Simulation summary

| Compound | Symmetry | Case | Functional | Remark | Result | lab value |
|---|---|---|---|---|---|---|
| peracetic acid (PAA) oxidation of the Si–Si bond of the Si model cluster SiF3–SiH3 in aqueous solution | - | 3 more waters included explicitly, 1 mol dm⁻³ etchant, oxidation proceeds stepwise | ωB97M-V/C-PCM//B3LYP-D4 | this method missed its lab check; the change with temperature is unreliable | log10 of the reaction rate per bond in 1/s from the Eyring equation at 80 °C with 1 M etchant 2.0 | - |
| reaction Mo(PhEt)2* → Mo(cyclo[C(CHCH3)CHCHCHCHCH])(PhEt)* + H* on Mo(110) precovered with 9.1 H per nm² | - | 1.75 nm² cell, PhEt: ethylbenzene | rev-vdW-DF2 | this method missed its lab check on clean surfaces' barriers | barrier height from the adsorbed reactant to the transition state 0.28 eV; transition-state destabilisation relative to the clean surface, both energies referenced to the gas (positive = less stable) 0.19 eV | - |
| HCl adsorbed on bare hexagonal La2O3(0001) | - | coverage 0.83 per nm², reacted: split into Cl (on La) and H (on O), 1 Cl-H bond opened | HSE06-D3//r2SCAN+rVV10 | not checked against measurements; other products may be lower | reactive adsorption energy relative to the gas-phase molecule (negative = exothermic) -2.11 eV | - |
| heavily doped GaAs (F-43m) with 1.56% substitution of Ga by C ([C] = 3.4×10²⁰ cm⁻³) | - | neutral dopants on a regular lattice, r2SCAN cell of the dopant-free crystal, SOC off | r2SCAN | not checked against measurements; its carriers are neither clearly free nor bound | Ec(L) − E_CBM in the undoped host 0.410 eV | - |
| cubic Ir (354) surface | Fm-3m | stepped surface with (111) terraces, unreconstructed | LDA on rescaled PBEsol geometries | not checked against measurements | work function Φ 5.60 eV | Ir (fcc (A1), Fm-3m): work function 5.4 eV |
| gaseous W(CO)3(PF3) | - | name: tricarbonyl(trifluorophosphine)tungsten | ωB97M-V//ωB97X-D3(BJ) | not checked against measurements | adiabatic electron affinity 2.05 eV | - |
| HO2⁻-induced Ge–Si scission in Ge(SiH3)(OH)2-SiH3 (a cluster mimicking SiGe) in aqueous medium via a pathway that preserves the reagent's O–O bond | - | associative pathway, 3 additional explicit waters, etchant concentration 1 mol/L | ωB97M-V/C-PCM//B3LYP-D4 | this method missed its lab check; no saddle was found, so a constrained structure stands in for it | ΔG‡(TS1) vs. separated reactants (Ge–O formation, 25 °C) 25.3 kJ mol⁻¹ | - |
| amorphous Si2N2O with 1.7 NH2, 3.4 OH and 3.4 NH per nm² | - | surface O atom (bonded to H and Si; 1.0 Å below the surface's top heavy atom; one of 3 alike) | r2SCAN on r2SCAN+rVV10 geometries | one small patch, and a learned potential made the glass; the surface is metastable, as it has a lower form | initial-state Bader charge of O (no core hole) -1.46 e; Bader charge of O with the core hole (hole charge included) -1.02 e; CLS_max − CLS_min for O 1s over like atoms (initial state) 0.25 eV | - |